Formula & Space group & Case & Functional & Least plasma energy over polarisations [eV] & Plasmonic quality −ε1/ε2 at 633 nm & Width of the hyperbolic range of photon energy [eV] \\
\hline
Hf$_3$SnC & No. 221 & wavelength: 633, thickness: 10 & PBEsol & 3.54 & 0.00 & 0.00 \\